Simulation summary

## monoclinic Ta2O3 (#15)
PBEsol results
remark: without LO-TO splitting
top optical phonon: 636 cm-1

## Y6C2NO3 (C2/m), at 4 GPa
SevenNet-0 (machine-learned potential) results
remark: without LO-TO splitting
top optical phonon: 489 cm-1